Computed values

Crystal; Symmetry; Case; Functional; Remark; Result
CoCN2; P63/mmc; -; PBEsol; -; density of states within about 0.2 eV of the Fermi level 0.358 states/eV per atom
Be₂CdHgTe₄; I-4, no. 82; -; PBEsol; without LO-TO splitting; highest zone-center phonon frequency 465 cm⁻¹
AsCa₂O₇V; Cm, no. 8; +1% axial strain in the [100] direction; r2SCAN+D3(BJ); without LO-TO splitting; highest zone-center phonon frequency 936 cm⁻¹
KNa2Au3SbP; R3m; -; r2SCAN; -; mean electron effective mass 0.16 electron masses
Al₅AsP₃Sb; R3m, no. 160; -; r2SCAN; -; "lowest optical phonon at the zone centre (negative if imaginary) 51.99 cm⁻¹; lattice thermal conductivity across the c axis at 300 K 42.27 W/(m K)"
AuCa₂P; Fm-3m, no. 225; -; PET-MAD-S 1.6 (machine-learned potential); -; "shear modulus (Hill average) 30.62 GPa; Young's modulus (Hill average) 77.15 GPa; elastic constant C11 120.5 GPa; elastic constant C12 20.05 GPa; elastic constant C44 21.73 GPa; Poisson's ratio (Hill average) 0.260"
Ba₂HfOS₃; Immm, no. 71; -; HSE06; -; volume 24.2 Å³ per atom
Cl₂O₂W; Pmc2₁, no. 26; -3% biaxial (100) strain at constant perpendicular cell length; r2SCAN+rVV10; -; lowest optical phonon at the zone centre (negative if imaginary) 38.50 cm⁻¹
H₂TeZr; R3m, no. 160; -; PBEsol; -; "shear modulus (Hill average) 60.90 GPa; Young's modulus (Hill average) 150.3 GPa; elastic constant C11 207.9 GPa; elastic constant C12 49.49 GPa; elastic constant C13 33.30 GPa; elastic constant C33 200.9 GPa"
Mg₂Pb₃S₅; R-3m, no. 166; -2% axial strain in the [1-100] direction; LDA; -; "energy relative to the unstrained cell 2.280 meV/atom; uniaxial stress, positive in tension -1.644 GPa"
CdMgTe₆Zn₄; P3m1, no. 156; -; HSEsol; -; computed band gap 1.76 eV
AuSi; Immm, no. 71; -; r2SCAN; -; "density of states within about 0.2 eV of the Fermi level 0.223 states/eV per atom; mean Fermi velocity 7.430 10⁵ m/s"